Calculated properties

monoclinic (P21/c) ZrO2 with Gd on 12.5% of the cation sites and Ta on 12.5% of the cation sites, stress-free, one quasi-random Zr24Gd4Ta4O64 cell / HSE06 on r2SCAN+rVV10 geometries (remark: not checked against measurements) / energy relative to the polar Pca21 phase -35.5 meV per formula unit
asymmetric 48.2° grain boundary (5 -7 1)/(-1 -1 1) (Σ15) in L12 Al3Sc / RPBE (remark: not checked against measurements) / grain boundary energy 0.91 J/m²
Au adatom defect on a suspended 1T-ZrSe2 monolayer / HSE06 (remark: such values missed their lab check) / transition level above valence band (+1/0) 0.94 eV / transition level below conduction band (+1/0) 0.27 eV / transition level relative to the vacuum level (+1/0) -5.24 eV
CpH adsorbed on Al-terminated Al3Ti(110) / detailed balance with unit sticking on r2SCAN+rVV10//rev-vdW-DF2 (remark: the same calculation in rev-vdW-DF2 missed its lab check on binding energies) / log10 of the desorption rate constant in s⁻¹ (200 °C) 8.7 / log10 of the desorption rate constant in s⁻¹ (300 °C) 10.2 / log10 of the desorption rate constant in s⁻¹ (400 °C) 11.1